First-principles data

* MnCo3Ni3B3 [P63mc]: DFT-r2SCAN largest atomic moment 3.13 μB, magnetisation 1.00 T, size of the spin polarisation at Fermi level 47 %, lead of parallel spins over the best other order 37.7 meV per magnetic atom
* RuO2F [C2/c]: DFT-HSE06 calculated least direct gap 1.16 eV, density 5.25 g/cm³, energy above competing phases 171 meV/atom
* CuIrO3 [Fd-3m]: DFT-r2SCAN volume 11 Å³/atom
* Ba2Ti3Sb4 [Ibam]: DFT-r2SCAN volume 31 Å³/atom
* La2Pd3Pb5 [Cmc21]: DFT-r2SCAN formation energy -0.6 eV/atom
* Sc5C2 [P63/mmc]: DFT-r2SCAN volume 19 Å³/atom
* NaZnBi [P4/nmm]: DFT-r2SCAN formation energy -0.3 eV/atom
* Sr4Sb2Te [I-42d]: DFT-HSE06 calculated least direct gap 2.00 eV
* Rb7Mg3Os2Ta2O12F9 [P4/nmm]: DFT-r2SCAN volume 13 Å³/atom
* CoThCl6 [C2/c]: HSE06+D3 (remark: the magnetic order is undecided) magnetic moment 0.4 μB/atom
* Cu3SF [P-1]: r2SCAN+rVV10 volume 15 Å³/atom
* Ba2Ni2O5 [R-3m]: r2SCAN+U density 5.45 g/cm³, energy above competing phases 151 meV/atom